formula & space group & system & theory & remark & result \\
\hline
NiCo2Fe & P4/mmm, No. 123 & - & r²SCAN+SOC & - & m_orb(Fe) for M ∥ c 0.046 μB; orbital moment per Fe atom (M ∥ a) 0.053 μB \\
beta-indium monoselenide & - & - & r²SCAN+rVV10 and r²SCAN & - & m* (hole polaron) 0.31 m0 \\
Cu2Sr4O7 & P2_1/c, No. 14 & - & r²SCAN & - & polaron effective mass m*_p (electron) 5.1 m0 \\
rhombohedral perovskite LAO & - & vacancy-Mg pair (Va_O–Mg_Al) & PBE0 & a level of Mg_Al–v_O may be missing & E(+1/+2) - E_VBM 0.50 eV; E(0/+1) - E_VBM 4.03 eV; E(-1/0) - E_VBM 4.52 eV \\
GdCu3Fe4O12 & Im-3 & at 600 K & r²SCAN+U & - & four-phonon share of heat-carrying phonon scattering in per cent 12 \\
Sr2GaSbSe5 & Cmc21 & - & r²SCAN+rVV10 & - & rms displacement u_rms of Sb along [100] at T = 298 K 0.104 Å; r.m.s. amplitude of vibration of antimony parallel to the b axis at 298 K 0.105 Å; √⟨u_c²⟩ of Sb at 298 K 0.121 Å; rms displacement u_rms of Se along [100] at T = 298 K 0.101 Å; r.m.s. amplitude of vibration of selenium parallel to the b axis at 298 K 0.113 Å; √⟨u_c²⟩ of Se at 298 K 0.112 Å \\
AlCo2Mg2 & Immm, No. 71 & - & r²SCAN+SOC & - & magnetic anisotropy constant K 0.51 MJ/m³; E_MCA 0.12 meV per magnetic atom \\
AuFeLa2N & P4/mmm, No. 123 & - & r²SCAN+SOC & - & m_orb(Au) for M ∥ c -0.003 μB; Fe orbital moment for magnetization along the b axis 0.039 μB; Au orbital moment for magnetization along the b axis -0.002 μB \\
InScLa2O6 & P2_1/c, No. 14 & hole carriers & r²SCAN+SOC & - & maximum S²σ/τ at 300 K 8.9 ×10¹⁰ W/(m K² s); maximum S²σ/τ at 600 K 18 ×10¹⁰ W/(m K² s); maximum S²σ/τ at 900 K 23 ×10¹⁰ W/(m K² s) \\
YbBaSi4N7 & P6_3mc, No. 186 & - & r²SCAN and HSE06 & - & ω_LO,max 1057 cm-1 \\
SnCdAg2S4 & Pm, No. 6 & - & HSE06+SOC & - & intrinsic S at T = 300 K (DOS scattering model) -713 uV/K; intrinsic S at T = 600 K (DOS scattering model) -361 uV/K; intrinsic S at T = 900 K (DOS scattering model) -242 uV/K \\
Y3Si5 contact on AlGaAs2(110) & - & - & r²SCAN with HSE06 band edges & this method failed a lab check: a barrier's change between two contacts on one III–V crystal; this method failed a lab check: a barrier's change between two nitrides or other such compounds on Si or Ge & Schottky barrier to the conduction band 0.90 eV; Schottky barrier to the valence band 0.84 eV \\
Ti3HfO8 & P-1, No. 2 & interstitial Ti & DD-RSH-CAM & - & E_CBM - E(+2/+3) 1.06 eV \\
CoFe2 & P4/mmm, No. 123 & - & r²SCAN+SOC & - & magnetic anisotropy constant K 0.12 MJ/m³; E_MCA 0.0083 meV per magnetic atom; anisotropy field B_a 0.12 T; hardness parameter κ 0.15; theoretical (BH)_max 220 kJ/m³ \\
AgCuCl4 & C2/c & - & r²SCAN+rVV10 shifted to the HSE06 gap & - & α_direct at λ = 589 nm 27 per μm \\
AuPtLa2 & Pmc2_1, No. 26 & - & r²SCAN & - & V_zz at the Pt nucleus 14.1 ×10²¹ V/m²; asymmetry parameter η of the Pt EFG tensor 0.83; V_zz at the Au nucleus 15.1 ×10²¹ V/m²; asymmetry parameter η of the Au EFG tensor 0.77; Au quadrupolar coupling magnitude 200 MHz; highest Au NQR frequency 109 MHz \\
Ir7Sc4Ge6 & Im-3m, No. 229 & - & r²SCAN & - & lowest plasmon energy 19.59 eV \\
Sn2O(SO4) & P-421c & In on Sn's site, site 8e at 0.02 0.29 0.76, in the growth that favours it most & r²SCAN with HSE06 band edges & - & ΔE_f(q = +1) with the Fermi energy at the VBM -0.25 eV \\
AlAsSb (Sb fraction 0.25)–AlAsSb (Sb fraction 0.625) heterointerface on a (001) InP substrate & - & - & HSE06+SOC & - & conduction-band offset (AlAs0.375Sb0.625 minus AlAs0.75Sb0.25) 0.158 eV \\
orthorhombic barium germanate & - & interstitial Ge, defect formation energy minimized over growth conditions & r²SCAN with HSE06 band edges & - & defect formation energy at mid-gap 1.31 eV \\
Pt3Ni8W & Pm, No. 6 & - & r²SCAN & - & asymmetry parameter η of the W EFG tensor 0.33 \\
V2Bi4O11 & P-1, No. 2 & vanadium on the Bi site, 2i site at (0.26, 0.09, 0.35) & r²SCAN with HSE06 band edges & further charges may be stable & E(+1/+2) - E_VBM 2.43 eV; E_CBM - E(+1/+2) 0.87 eV \\
GaMnSe3 & C2/m, No. 12 & - & r²SCAN & - & T_N 70 K; mean-field ordering temperature 231 K; Θ_CW -248 K; energy width of the spin-wave spectrum 31 meV; maximum magnon propagation speed 10 km s⁻¹ \\
InAlN (In fraction 0.25)–InGaN (In fraction 0.0625) heterointerface on a (0001) GaN substrate & - & - & HSE06+SOC & this method failed a lab check: barrier for holes & valence-band offset (In0.25Al0.75N minus In0.0625Ga0.9375N) -0.399 eV \\
MgSiAs2(001)/GaAs(100) interface, lattice match 2 & - & - & r²SCAN+rVV10 with HSE06 band edges & not checked against measurements & conduction-band offset (MgSiAs2 minus GaAs) 0.08 eV \\
BiPbO2At & I4mm, No. 107 & - & r²SCAN shifted to the HSE06 gap & - & photon energy hν at the 10 per micron onset of direct absorption 2.93 eV \\
SiO2(001) (P4_12_12)/PbTe(100) & - & - & r²SCAN+rVV10 & - & shortest interatomic distance across the interface 3.43 Å \\
RhSi2O13P3 & P321, No. 150 & evaluated at temperature T = 600 K & r²SCAN & - & lattice thermal conductivity (κ_l) along [100] 1.9 W/(m K); lattice thermal conductivity along the b axis 1.9 W/(m K) \\
CuCoTi2 & P4/mmm, No. 123 & - & r²SCAN+SOC & - & magnetic anisotropy constant K -0.036 MJ/m³; E_MCA -0.012 meV per magnetic atom \\
La4AuZn3 & P4/mmm & 197Au Mössbauer spectrum & r²SCAN & - & Au Mössbauer ΔE_Q -0.65 mm/s; V_zz at the Au nucleus -6.13 ×10²¹ V/m²; asymmetry parameter η of the Au EFG tensor 0.00 \\
BiAgBaSe3 & P2_1/m, No. 11 & - & r²SCAN+SOC & The undoped crystal's own electrons and holes change the coefficient by 10 μV/K or more up to 10¹⁸ per cm³ at 600 K and up to 10¹⁹ at 900 K, and the second set's often at heavier doping and lower temperature too. Those values, of which some even have their sign reversed, hang on the gap, and on giving electrons and holes the same relaxation time. r2SCAN usually makes a gap too narrow. HSE06 gives these bands a gap of 1.00 eV & undoped σ/τ along the least conducting axis at 300 K 6.7e-07 ×10¹⁸ per Ω m s \\
SnGe3 & P-4m2, No. 115 & Sn 3d5/2 core level & HSE06 & - & core-level binding energy referenced to the Fermi level 482.44 eV \\